formula & symmetry & case & theory & remark & result \\
\hline
MgLa$_2$GeO$_6$ & #148 & Ta atom occupying a La lattice site (Ta$_{La}$), 1 in 6 & DFT (r2SCAN) & - & ⟨d⟩ from the doped site to its 3 NNs 1.842 Å; relative change in volume per atom 5.670 % \\
RbAuZnS2 & C2/m & Br substituting for S, 1 in 12 & DFT (r2SCAN) & doubtful: a label or description may not fit the structure that was computed & ⟨d⟩ from the doped site to its 3 NNs 2.884 Å \\
In8Te3Se4S & Pm & Bi substituting for Te (site 1 of 3), 1 in 6 & r2SCAN+D3(BJ) & doubtful: the k-mesh, or the interpolation on it, may be too coarse & ⟨d⟩ from the doped site to its 3 NNs 2.901 Å \\
SbAsS$_3$ & #62 & Hg atom occupying a Sb lattice site (Hg$_{Sb}$), 1 in 8 & r2SCAN+D3(BJ) & - & ⟨d⟩ from the doped site to its 3 NNs 2.454 Å \\
TiSn$_3$S$_5$Se$_3$ & #6 & Bi atom occupying a S lattice site (Bi$_{S}$) (site 1 of 5), 10% Bi & r2SCAN+D3(BJ) & doubtful & ⟨d⟩ from the doped site to its 3 NNs 2.860 Å \\
NiNb$_2$S$_4$Se$_2$ & - & Sb atom occupying a S lattice site (Sb$_{S}$) (next to 3 Nb) in a sheet, 1 in 12 & DFT (r2SCAN) & doubtful: the result may have an error that comes from the set-up or the analysis & ⟨d⟩ from the doped site to its 3 NNs 2.893 Å \\
β-As$_2$Te$_3$ & - & Ni atom occupying a Te lattice site (Ni$_{Te}$) (3-fold site), 1 in 21 & r2SCAN+rVV10 & - & ⟨d⟩ from the doped site to its 3 NNs 2.460 Å; relative change in volume per atom -2.177 % \\
CsPbCO$_3$F & #187 & Ge atom occupying a C lattice site (Ge$_{C}$), 1 in 6 & hybrid DFT (HSE06) & doubtful: the cell's symmetry or starting geometry may have kept it from a lower structure & ⟨d⟩ from the doped site to its 3 NNs 1.681 Å; relative change in volume per atom 3.617 % \\
Ge$_2$As$_2$Te$_5$ & #164 & Cl atom occupying a Te lattice site (Cl$_{Te}$) (next to 3 As), 20% Cl & r2SCAN+rVV10 & doubtful: two programs disagree under rev-vdW-DF2 & ⟨d⟩ from the doped site to its 3 NNs 2.860 Å \\
beta-SeO$_2$ & - & Cd atom occupying a Se lattice site (Cd$_{Se}$) (site 1 of 2), 1 in 16 & r2SCAN+D3(BJ) & - & ⟨d⟩ from the doped site to its 3 NNs 2.273 Å; relative change in volume per atom 3.476 % \\
BiFeO$_3$ & #148 & Zn atom occupying a Bi lattice site (Zn$_{Bi}$), 1 in 8 & DFT (PBEsol) & - & ⟨d⟩ from the doped site to its 3 NNs 1.973 Å; relative change in volume per atom -10.46 % \\
alpha-GeSe & #62 & Nb atom occupying a Ge lattice site (Nb$_{Ge}$), 25% Nb & r2SCAN+rVV10 & - & ⟨d⟩ from the doped site to its 3 NNs 2.552 Å; relative change in volume per atom -4.394 % \\
ordered GeS$_{0.25}$Se$_{0.5}$Te$_{0.25}$ & #6 & Ga atom occupying a Ge lattice site (Ga$_{Ge}$) (next to 2 Se and 1 Te), 25% Ga & rev-vdW-DF2 & - & ⟨d⟩ from the doped site to its 3 NNs 2.774 Å; relative change in volume per atom -3.154 % \\
FeGa$_3$ & #136 & Hg atom occupying a Ga lattice site (Hg$_{Ga}$) (3-fold site), 1 in 24 & DFT (r2SCAN) & doubtful & ⟨d⟩ from the doped site to its 3 NNs 2.604 Å \\
BaNi$_4$O$_8$ & #166 & Be atom occupying an O lattice site (Be$_{O}$) (site 1 of 2), 1 in 16 & DFT (r2SCAN) & doubtful: a label or description may not fit the structure that was computed & ⟨d⟩ from the doped site to its 3 NNs 1.540 Å \\
W2SnS4Se2 & P1 & Cl substituting for S (site 4 of 4), 1 in 16 & r2SCAN+rVV10 & doubtful: the result may have an error that comes from the set-up or the analysis & ⟨d⟩ from the doped site to its 3 NNs 2.713 Å \\